DFT results

When the W-C pair (W on Cu's site and interstitial C) in Cu (copper) (Fm-3m, #225) (supercell of 108 sites, pair distance 4.09 Å, 1 shared host neighbour, C with 6 neighbouring Cu) is calculated with r2SCAN, the change in the relaxation volume on pairing is 0.2 Å³, the largest displacement of a host atom is 0.16 Å, the Bader charge of W is 0.55 e, the shortest W-Cu distance is 2.54 Å, the displacement of W off the lattice site is 0.03 Å and the Bader charge of C is -0.94 e.

We ran r2SCAN on the Mo-H pair (Mo on Al's site and interstitial H) in Al (Fm-3m) (108-site supercell, 3.40 Å apart, sharing 2 host neighbours, H beside 4 Al) and found that its change in the relaxation volume on pairing is -0.2 Å³, its largest displacement of a host atom is 0.14 Å, its Bader charge of Mo is -1.98 e, its shortest Mo-Al distance is 2.76 Å, its displacement of Mo off the lattice site is 0.01 Å and its Bader charge of H is -1.16 e.